compound & case & functional & remark & result \\
\hline
clean Cu(111) surface & surface Cu atom (bonded to 9 Cu, and to Ta of the adsorbate; level with the adsorbate-free surface's top heavy atom) beside intact adsorbed TaF5, adsorbed at a surface density of 1.14 × 10¹⁴ per cm² & RPBE ΔSCF on r2SCAN+rVV10 geometries & its lab check passed, but had no case like this & Cu 2p3/2 core-level binding energy relative to EF (calibrated against one experimental peak) 932.78 eV; Cu 2p3/2 chemical shift referenced to the substrate's own Cu 2p3/2 line -0.03 eV \\
clean Cu2O(111) & surface Cu atom (bonded to O; 1.2 Å below the surface's top heavy atom; one of 4 alike) & PBEsol ΔSCF on r2SCAN+rVV10 geometries & its lab check passed, but had no case like this; another termination may be more stable; the surface is metastable, as it has a lower form; its calibration, in a metal, may not carry over; less sure for a transition metal in a compound & Cu 2p3/2 photoelectron peak position on a vacuum-referenced binding-energy scale calibrated with one experimental line 937.51 eV \\
clean Mo(110) surface & Cu atom (in C10H14CuO4; bonded to O and C, and to 3 Mo of the surface) of the adsorbed product of the step Cu(acac)2 → Cu(acac)* + acac*, adsorbed at a surface density of 0.89 × 10¹⁴ per cm² & PBEsol ΔSCF on r2SCAN+rVV10 geometries & its lab check passed, but had no case like this; its calibration, in a metal, may not carry over; the product may have lower forms; less sure for a transition metal in a compound & Cu 2p3/2 core-level binding energy relative to EF (calibrated against one experimental peak) 932.71 eV \\